DFT (r2SCAN) predicts that Sb replacing Si at the interface between C49-TiSi2(131) and Si(111) (1.3·10¹⁴ at./cm²) (remark: an idealized interface; this method failed its lab check) has an n-type SBH of 0.53 eV and a SBH for holes of 0.25 eV.
r²SCAN+rVV10 with HSE06 band edges predicts that a tetragonal CdZnTe2(112) [zincblende (110)]/cubic RbI(110) heterostructure has a valence-band offset (CdZnTe2 minus RbI) of 1.26 eV and a conduction-band offset (CdZnTe2 minus RbI) of -1.82 eV.
r²SCAN with HSE06 band edges gives TaB2 on a GaN(0001) substrate (remark: this method failed its lab check) an electron injection barrier of 1.60 eV and a hole injection barrier of 1.56 eV.
r²SCAN+rVV10 gives I-42d ZnSnP2(101) on I-42d CdSiAs2(101), fit 2 an interfacial separation energy per unit area of 1.67 J/m2, a shortest interfacial contact distance of 2.28 Å and a potential step due to the interface dipole of 0.26 eV.
r²SCAN+rVV10 predicts that hexagonal C(0001) on rhombohedral Y6WO12(10-11) (remark: this method failed a lab check: work of separation) has a work of separation (WoS) of 0.38 J/m2.
r²SCAN with HSE06 band edges gives NbGe2 on a H-terminated diamond(100) substrate (remark: this method failed its lab check) an electron injection barrier of 5.00 eV and a hole injection barrier of 0.29 eV.
r²SCAN+rVV10 with HSE06 band edges gives the tetragonal BaNb4O6(001)/orthorhombic In4Se3(010) interface (remark: this method failed a lab check: a barrier's change between two metals on one substrate) an electron injection barrier of 0.12 eV and a hole injection barrier of 0.50 eV.
r²SCAN+rVV10 with HSE06 band edges gives the orthorhombic Hf3AlN(001)/trigonal GaPO4(10-10) interface (remark: this method failed a lab check: a barrier's change between two metals on one substrate) an electron injection barrier of 0.53 eV and a hole injection barrier of 6.19 eV.